Simulation summary

Within r2SCAN meta-GGA, an O atom (bonded to 1 In and 2 Ga; 2.30 Å from the defect) at interstitial H (charge -1; as H on metal; nearest metals Ga at 1.7 Å, Zn at 1.9 Å, Ga at 2.4 Å, Ga at 2.6 Å and Ga at 3.2 Å) in a-InGaZnO4 model prepared by cooling at 3 K/ps (remark: not checked against measurements; a learned potential made the glass; usually not the lowest form at this charge; without the cell's charged background, about 0.2 eV higher per unit of positive charge; with the core hole its sign may differ) is found to have an initial-state O 1s binding energy relative to the average for oxygen in the defect-free film of 0.02 eV and a ΔEB(O 1s, initial state) with respect to the same site in the defect-free cell of -0.59 eV.
An O atom (bonded to 4 In; 3.02 Å from the defect) at interstitial H (charge +1; as a hydroxyl; nearest metals Zn at 2.5 Å, In at 2.6 Å, In at 2.7 Å, In at 2.9 Å and In at 3.2 Å) in amorphous In-Ga-Zn oxide (In:Ga:Zn = 2:1:1) was studied in r2SCAN meta-GGA (remark: not checked against measurements; a learned potential made the glass; without the cell's charged background, about 0.2 eV higher per unit of positive charge; with the core hole its sign may differ), where its initial-state O 1s binding energy relative to the average for oxygen in the defect-free film equals -0.61 eV and its ΔEB(O 1s, initial state) with respect to the same site in the defect-free cell equals 0.00 eV.
An O atom (bonded to 4 In; 3.39 Å from the defect) at interstitial H (charge +1; as a hydroxyl; nearest metals Zn at 2.4 Å, In at 2.7 Å, Ga at 2.8 Å, In at 2.8 Å and Zn at 3.0 Å) in amorphous In-Ga-Zn oxide (In:Ga:Zn = 5:1:3) was studied in r2SCAN meta-GGA (remark: not checked against measurements; a learned potential made the glass; without the cell's charged background, about 0.2 eV higher per unit of positive charge; with the core hole its sign may differ), where its initial-state O 1s binding energy relative to the average for oxygen in the defect-free film equals 0.27 eV and its ΔEB(O 1s, initial state) with respect to the same site in the defect-free cell equals -0.13 eV.
An O atom (bonded to 3 In and 1 Ga; 2.36 Å from the defect) at an O vacancy (charge +2; the missing O was bonded to 3 In and 1 Ga; nearest metals Ga at 1.9 Å, In at 2.3 Å, In at 2.5 Å, In at 2.5 Å and In at 3.4 Å) in amorphous In-Ga oxide (In:Ga = 3:1) was studied in r2SCAN meta-GGA (remark: not checked against measurements; a learned potential made the glass; includes a lasting rearrangement of the glass; without the cell's charged background, about 0.2 eV higher per unit of positive charge; with the core hole its sign may differ), where its initial-state O 1s binding energy relative to the average for oxygen in the defect-free film equals 0.02 eV and its ΔEB(O 1s, initial state) with respect to the same site in the defect-free cell equals -0.60 eV.